First-principles data

With GGA-PBEsol, we obtain for a neutral Rh vacancy (V_Rh) in tetragonal Al3FeRh2 (space group #123) (24-atom simulation cell) a DOS within ~0.4 eV of E_F of 0.555 states/eV per atom.

With HSE12s, we obtain for substitutional Pt on the Ti site (Pt_Ti) in NiAs-type titanium monoselenide (space group #194) (substitution level 1/18) a DOS within ~0.4 eV of E_F of 0.485 states/eV per atom.

Calculations on tetragonal CoIn5Sc (space group #123) with r²SCAN yield a DOS within ~0.4 eV of E_F of 0.388 states/eV per atom.

Calculations on Mo substituting for W in WIrO6 (space group Fm-3m) (1 in 4) with r2SCAN+rVV10 (remark: doubtful: the cells may be in different spin or electronic states, so their differences needn't come from the stated change) yield a DOS within ~0.4 eV of E_F of 0.403 states/eV per atom.

With HSE, we obtain for B substituting for P in ScZr2P (space group Cmcm) (1 in 6) a DOS within ~0.4 eV of E_F of 0.594 states/eV per atom.

Calculations on a neutral Nb vacancy (V_Nb) in hexagonal Cr3Nb2Si (space group #194) (36-atom simulation cell) with HSE yield a DOS within ~0.4 eV of E_F of 0.458 states/eV per atom.

Calculations on P substituting for N (site 5 of 6) in TaMo7N8 (space group Cm) (1 in 16) with HSEsol yield a DOS within ~0.4 eV of E_F of 0.279 states/eV per atom.

Calculations on a neutral Cr vacancy in Ti2CrRh (space group P4/mmm) (32-atom cell) with r2SCAN+rVV10 yield a DOS within ~0.4 eV of E_F of 0.866 states/eV per atom.

With r²SCAN, we obtain for monoclinic GaGe7Ti4 (space group #5) a DOS within ~0.4 eV of E_F of 0.272 states/eV per atom.

Calculations on a neutral Nb vacancy (V_Nb) in rhombohedral Mo2Nb2W3 (space group #166) (28-atom simulation cell) with HSE yield a DOS within ~0.4 eV of E_F of 0.455 states/eV per atom.

With r²SCAN, we obtain for tetragonal Al8CuPt2Ru (space group #89) a DOS within ~0.4 eV of E_F of 0.398 states/eV per atom.

Calculations on a neutral Ru vacancy in TaRuCoGa (space group F-43m) (32-atom cell) with r²SCAN yield a DOS within ~0.4 eV of E_F of 0.380 states/eV per atom, a spin polarization near E_F of 76.13 %, a total spin magnetic moment of the cell of 6.004 Bohr magnetons and a maximum local spin moment of 1.138 Bohr magnetons.

Calculations on substitutional Sn on the Si site (Sn_Si) (site 1 of 2) in trigonal C6Nb3Si2W (space group #156) (substitution level 1/6) with GGA-PBEsol yield a DOS within ~0.4 eV of E_F of 0.429 states/eV per atom.

With HSE, we obtain for a neutral H interstitial in Pt2B (space group Fddd) (24-atom cell) a DOS within ~0.4 eV of E_F of 0.208 states/eV per atom.

Calculations on a neutral Ge-on-Pd antisite (Ge_Pd) in tetragonal Ge2PdRhSr (space group #129) (30-atom simulation cell) with SG4 yield a DOS within ~0.4 eV of E_F of 0.389 states/eV per atom.

Calculations on a neutral Ni vacancy (V_Ni) in cubic AlNiRuTi (space group #216) (32-atom simulation cell) with r²SCAN yield a DOS within ~0.4 eV of E_F of 0.533 states/eV per atom.

With optB88-vdW, we obtain for a neutral Te-on-Ti antisite (Te_Ti) in monoclinic Te4TiZr (space group #10) (24-atom simulation cell) a DOS within ~0.4 eV of E_F of 0.449 states/eV per atom.

Calculations on neutral O at an interstitial site (O_i) in monoclinic AsSe5Y6 (space group #12) (36-atom simulation cell) with r²SCAN yield a DOS within ~0.4 eV of E_F of 0.383 states/eV per atom.

With GGA-PBEsol, we obtain for monoclinic Mo3NbTi2 (space group #5) a DOS within ~0.4 eV of E_F of 0.952 states/eV per atom.

Calculations on TaWS2Se2 (space group Pm) with DFT-LDA yield a DOS within ~0.4 eV of E_F of 0.373 states/eV per atom.

Calculations on substitutional Fe on the Cu site (Fe_Cu) (next to 4 Ag and 8 Al) in orthorhombic AgAl12Cu3 (space group #69) (substitution level 1/6) with HSE yield a DOS within ~0.4 eV of E_F of 0.267 states/eV per atom.

With GGA-PBEsol, we obtain for tetragonal As4Cu3NiSr2 (space group #115) a DOS within ~0.4 eV of E_F of 0.406 states/eV per atom.

Calculations on YCu4P2 (space group P42/mnm) with r²SCAN yield a DOS within ~0.4 eV of E_F of 0.238 states/eV per atom.

With OFR2, we obtain for tetragonal Ni5PdSe8 (space group #119) a DOS within ~0.4 eV of E_F of 0.605 states/eV per atom.